Simulation summary

Q: What does r²SCAN ΔSCF on r²SCAN+rVV10 geometries give for a surface O atom (bonded to H and 2 La, and to Zr of the adsorbate; donating an H bond to O; 0.1 Å above the adsorbate-free surface's top heavy atom) beside the adsorbed product of the step O-H* + Zr(NEtMe)4 → O-Zr(NEtMe)3* + HNEtMe on hydroxylated hexagonal La2O3(0001), with 10.0 OH per nm² (coverage 0.83 per nm²) (remark: its lab check passed, but had no case like this; one of several forms of this termination; the surface is metastable, as it has a lower form; the product may have lower forms; a little less sure, as it converged slowly)?
A: The O 1s core ionization energy (relative to the vacuum level of the surface with no adsorbate, calibrated using one experimental peak) is 534.64 eV.

Q: What does rev-vdW-DF2 give for the reaction SiI2* → SiI* + I* on Co/Si-terminated CoSi2(110) (remark: this method missed its lab check; an adsorbate has partly split)?
A: The reaction barrier measured from the adsorbed reactant is 0.27 eV.